Simulation summary

SbInF6 (R-3) by PBEsol => incompressibility 9 GPa
barium pyroarsenate (Imma) by PBEsol => incompressibility 138 GPa